MgGa2SiAs4 (I-42m), (102) surface, ending in MgGa2SiAs4 over MgGa2SiAs4; r²SCAN; surface relaxation Δz of the outer Mg atoms (relative to the slab center, outward positive): -0.29 Å; surface relaxation Δz of the outer Si atoms (relative to the slab center, outward positive): -0.52 Å; surface relaxation Δz of the outer Ga atoms (relative to the slab center, outward positive): -0.50 Å
LuCo2Ge2 (I4/mmm), (103) surface, ending in Co over Ge; r²SCAN; surface relaxation Δz of the outer Co atoms (relative to the slab center, outward positive): -0.41 Å
Pd2Sc7Se2(1 0 0) surface (#44), top layer Pd2Sc7Se2, then Pd2Sc7Se2; r²SCAN; surface relaxation Δz of the outer Pd atoms (relative to the slab center, outward positive): -0.13 Å
CuYOSe(1 0 1) surface (#129), top layer Se, then CuO; r²SCAN; surface relaxation Δz of the outer Se atoms (relative to the slab center, outward positive): 0.03 Å
BiSiSe3 (R-3), (10-17) surface, ending in Se over Se (out of SiSe), Si (out of SiSe), BiSe and Se; r2SCAN+rVV10; surface relaxation Δz of the outer Se atoms (relative to the slab center, outward positive): -0.01 Å
Al3ScN4(0 1 0) surface (#8), top layer Al3ScN4, then Al3ScN4; r²SCAN; surface relaxation Δz of the outer Sc atoms (relative to the slab center, outward positive): 0.22 Å
Cs3NpO4(OH)2·3H2O(1 1 1) surface (#15), top layer H (out of OH), then O (out of OH), H (out of OH), CsH, H, O (out of OH) and OH; r²SCAN; surface relaxation Δz of the outer H atoms (relative to the slab center, outward positive): -0.52 Å
Heusler InAu2Y(1 1 0) surface (#225), top layer InAu2Y, then InAu2Y; r²SCAN; surface relaxation Δz of the outer Au atoms (relative to the slab center, outward positive): 0.01 Å; surface relaxation Δz of the outer Y atoms (relative to the slab center, outward positive): -0.03 Å; surface relaxation Δz of the outer In atoms (relative to the slab center, outward positive): 0.07 Å
Ta3LiO8(0 1 0) surface (#15), top layer 2 O, then 2 O and 2 Ta; r²SCAN; surface relaxation Δz of the outer O atoms (relative to the slab center, outward positive): 0.61 Å
Co6Zr2B(1 1 1) surface (#225), top layer ZrCo3, then B; r²SCAN; surface relaxation Δz of the outer Zr atoms (relative to the slab center, outward positive): 0.01 Å; surface relaxation Δz of the outer Co atoms (relative to the slab center, outward positive): 0.00 Å
michenerite (PdBiTe), (1 1 0) surface, top layer a half layer of Te, then BiPd2Te; r2SCAN+rVV10; surface relaxation Δz of the outer Te atoms (relative to the slab center, outward positive): -0.09 Å
ZnMo2Ti6(4 0 -3) surface (#12), top layer ZnMo2Ti6, then ZnMo2Ti6; r²SCAN; surface relaxation Δz of the outer Mo atoms (relative to the slab center, outward positive): -0.17 Å; surface relaxation Δz of the outer Zn atoms (relative to the slab center, outward positive): -0.23 Å
La2Te4O11 (C2/c), (001) surface, ending in half a plane of O over Te; r²SCAN; surface relaxation Δz of the outer O atoms (relative to the slab center, outward positive): -0.54 Å
KCu2S2O10H2(0 0 1) surface (#12), top layer a half layer of KO2, then S; r²SCAN; surface relaxation Δz of the outer K atoms (relative to the slab center, outward positive): -0.04 Å; surface relaxation Δz of the outer O atoms (relative to the slab center, outward positive): -0.06 Å
CdTmCsTe3(0 2 1) surface (#63), top layer a half layer of Tm, then Te; r2SCAN+rVV10; surface relaxation Δz of the outer Tm atoms (relative to the slab center, outward positive): -0.66 Å
Sc5Ge3S(11-22) surface (#193), top layer Ge, then 2 Sc; r²SCAN; surface relaxation Δz of the outer Ge atoms (relative to the slab center, outward positive): -0.31 Å
Pd3V2(1 0 3) surface (#139), top layer Pd, then V, Pd and V; r²SCAN; surface relaxation Δz of the outer Pd atoms (relative to the slab center, outward positive): -0.01 Å
AlNi2Nd2(1 0 1) surface (#71), top layer a half layer of Al, then Nd; r²SCAN; surface relaxation Δz of the outer Al atoms (relative to the slab center, outward positive): -0.34 Å
CdCu4Ho(1 1 0) surface (#216), top layer a half layer of Cu, then HoCu2Cd; r²SCAN; surface relaxation Δz of the outer Cu atoms (relative to the slab center, outward positive): -0.24 Å
yttrium oxyfluoride(1 0 0) surface (#62), top layer O, then Y; r²SCAN; surface relaxation Δz of the outer O atoms (relative to the slab center, outward positive): -0.09 Å
MgHg2S3 (Imm2), (110) surface, ending in half a plane of Mg over S; r2SCAN+rVV10; surface relaxation Δz of the outer Mg atoms (relative to the slab center, outward positive): -1.70 Å
LaPt2In (P63/mmc), (0001) surface, ending in half a plane of In over Pt; r²SCAN; surface relaxation Δz of the outer In atoms (relative to the slab center, outward positive): -0.05 Å
Ba3TeS2(10-12) surface (#164), top layer Ba3TeS2, then Ba3TeS2; r2SCAN+rVV10; surface relaxation Δz of the outer S atoms (relative to the slab center, outward positive): -0.13 Å; surface relaxation Δz of the outer Te atoms (relative to the slab center, outward positive): 0.17 Å
GaCd2CuSe4(0 0 1) surface (#121), top layer a half layer of Cd, then 2 Se; r2SCAN+rVV10; surface relaxation Δz of the outer Cd atoms (relative to the slab center, outward positive): -1.32 Å